{"formula": "F-Si(100) surface (2×1, 1 F on each dimer atom)", "case": "etch step (*Si)CF3 + HF(g) → *SiF + CHF3(g) (HF breaking the last C-Si back bond; once the site has reacted with 2 F2; C in place of the reacting Si atom), 1.18 nm² cell", "xc": "HSE06-D3(BJ)//r2SCAN+rVV10", "remark": "r2SCAN+rVV10 missed its lab check on barriers; may include the relief of strain in an etched pit", "reverse barrier height measured from the adsorbed product state [eV]": 3.53}
{"formula": "V_O defect in the interface region of a-HfO2 on a-InGa3Zn2O8", "case": "1.0 Å into the amorphous HfO2 from interface 1, total charge +1, reaction: H in the O vacancy → the vacancy + H on a nearby anion", "xc": "HSE06", "remark": "one path at one site in one model; the products have a lower arrangement; not checked against measurements", "reverse barrier [eV]": 0.63, "energy change of the reaction (products minus reactants) [eV]": 1.85}
{"formula": "clean Si(001)-(2×1) surface", "case": "reaction Si2H6(g) → Si2H5* + H* (dissociative adsorption; Si2H5 goes to the Ga atom and H to the Si atom) at the two atoms of one dimer (bare Si and bare Ga), 2.36 nm² cell", "xc": "RPBE//r2SCAN+rVV10", "remark": "r2SCAN+rVV10 missed its lab check on barriers; one fragment hasn't reached its own site; other bonds change too", "reverse barrier [eV]": 0.52}
{"formula": "In DB (neighbors: 2 P, 1 O) near the Al2O3/InP(001) interface (In-terminated InP)", "case": "0.4 Å into the InP from interface 2, the lower cation-terminated (001) face of InP against Al2O3, total charge 0, reaction: In• + H2O → In-OH + H", "xc": "r2SCAN+rVV10", "remark": "one path at one site in one model; the released atom ends up bonded, not free; the products have a lower arrangement; not checked against measurements", "reverse barrier [eV]": 0.35}
{"formula": "Ga DB backed by three N atoms near the GaN(1-100)/SiO2 interface", "case": "0.7 Å into the GaN from interface 1, total charge 0, reaction: Ga• + H2 → Ga-H + H", "xc": "HISS", "remark": "one path at one site in one model; the end was held apart, and is no minimum; a doubtful saddle; no saddle lies above both ends; not checked against measurements", "reverse barrier [eV]": 0.00}
{"formula": "amorphous InGaZnO4 with an unpassivated surface", "case": "etch step *In + *OH + HBr(g) → *In-Br + H2O(g) (HBr turning OH into H2O, with its Br going to In; once the site has reacted with 1 HBr), 1.16 nm² cell", "xc": "RPBE//r2SCAN+rVV10", "remark": "not checked against measurements; one patch of a glass that a learned potential made; other bonds change too; the reference surface relaxed to a lower form", "E_a,rev (from the adsorbed products) [eV]": 1.41, "overall energy barrier, desorption included (largest energy rise from any state to any later state) [eV]": 0.87}
{"formula": "Si dangling bond back-bonded to three C atoms near the interface of SiO2 on the polar faces of 4H-SiC (model 3)", "case": "0.6 Å into the 4H-SiC from interface 1, the Si face, (0001), of 4H-SiC against SiO2, total charge 0, reaction: Si• + H2 → Si-H + H", "xc": "RPBE", "remark": "one path at one site in one model; the released atom ends up bonded, not free; the same calculation in HSE06 missed its lab check", "reverse barrier [eV]": 1.85}
{"formula": "fluorinated monoclinic ZrO2(-111), with 18.0 F per nm²", "case": "etch step *ZrF5 + HCl(g) → *ZrF5-Cl + H (on 1 O) (HCl splitting its H-Cl bond), 1.33 nm² cell", "xc": "RPBE//r2SCAN+rVV10", "remark": "not checked against measurements; a lower path may exist; a surface atom is also pulled from its site; other bonds change too; the product isn't quite the equation's; the surface is metastable, as it has a lower form", "reverse barrier [eV]": 0.73}
{"formula": "V_O defect in the interface region of a-HfO2 on a-In3GaZn2O8", "case": "2.8 Å into the amorphous In3GaZn2O8 from interface 2, total charge +1, reaction: H in the O vacancy → the vacancy + H on a nearby anion", "xc": "HSE06", "remark": "one path at one site in one model; the products have a lower arrangement; not checked against measurements", "reverse barrier [eV]": 0.96}
{"formula": "an O vacancy near the interface of amorphous Al2O3 on bixbyite In2O3(001)", "case": "1.2 Å into the amorphous Al2O3 from interface 1, total charge 0, reaction: the O vacancy + H2 → 2 H on its cations", "xc": "r2SCAN", "remark": "one path at one site in one model; an end point may not be fully relaxed; not checked against measurements", "reverse barrier [eV]": 1.02}
{"formula": "hydroxylated α-cristobalite SiO2(101) with 4.9 single silanols per nm²", "case": "reaction O-SiMe3* + SiH2Cl2 → O-SiH2Cl* + SiMe3Cl (inhibitor's displacement; following O-H* + SiMe3(NMe2) → O-SiMe3* + HNMe2; the grafted Si is bonded to one O of the surface), 1.63 nm² cell", "xc": "HSE06-D3(BJ)//r2SCAN+rVV10", "remark": "not checked against measurements; other bonds change too", "activation energy of the reverse reaction starting from the adsorbed products [eV]": 2.10}
{"formula": "a Ga dangling bond (backed by two As and one O) near the interface of Al2O3 on cation-terminated In0.5Ga0.5As(001)", "case": "0.5 Å into the In0.5Ga0.5As from interface 2, the lower cation-terminated (001) face of In0.5Ga0.5As against Al2O3, total charge 0, reaction: Ga• + HCl → Ga-Cl + H", "xc": "RPBE", "remark": "one path at one site in one model; the dangling bond's spin starts on another atom; the released atom ends up bonded, not free; the products have a lower arrangement; not checked against measurements", "reverse barrier [eV]": 0.97, "energy change of the reaction (products minus reactants) [eV]": -0.88}